{"compound": "cubic SiC", "space_group": "F4̄3m, No. 216", "system": "Si-site As in the core of the 90° Si-core Shockley partial, Burgers vector 1/6⟨112⟩, line along ⟨110⟩, glide plane (111), core structure: glide set, with the double-period reconstruction, one defect per 12.3 Å of line", "method": "HSE06 on r²SCAN geometries", "remark": "the same calculation in r2SCAN missed its lab check in Si", "dislocation binding energy for a Fermi level 0.64 eV above the valence band maximum, positive if attractive [eV]": 0.86, "dislocation binding energy for a Fermi level 2.23 eV above the valence band maximum, positive if attractive [eV]": 0.86}